Simulation summary

first transition state in the aqueous cleavage of the Si-F bond of Si(OH)3-F by acid hydrolysis with H3O⁺, 4 further explicit waters, etchant at 1 mol/L, associative path; at this point: Si-O forms by B3LYP-D4/C-PCM -> Si-F distance (bond to the leaving group) 1.620 Å, magnitude of the imaginary frequency 89 cm-1, Si-O distance (forming bond) 2.576 Å, angle between the forming bond and the bond to the leaving group 176 degrees
the transition state of the gas-phase ligand exchange WH3(O)F + SiH4 → WH4(O) + SiH3F, singlet path by ωB97X-V -> Si-F distance (forming bond) 1.84 Å, Si-F Mayer bond order (forming bond) 0.57